| Crystal | Space group | System | Method | Remark | Result |
|---|---|---|---|---|---|
| Pt3TeS4Se | - | neutral Te-on-Se antisite defect in a sheet, cell size N_atoms = 36 | r2SCAN+rVV10 | doubtful | ionization energy 5.57 eV |
| Mg2Zn3S4Se | Imm2 | neutral Zn vacancy defect (site 1 of 3), cell size N_atoms = 30 | GGA-PBEsol | doubtful | M_tot per cell 0.294 μ_B; largest single-site spin moment (m_max) 0.044 μ_B |
| (110)-oriented AgSnSb surface | F-43m | 9.5 Å thick film | r²SCAN | - | electron work function 4.58 eV |
| (100)-oriented ZnSb2 surface | P2_1/c | 9.8 Å thick film | rev-vdW-DF2 | doubtful: it includes the strain energy of another functional's geometry | surface energy per unit area 0.35 J m⁻² |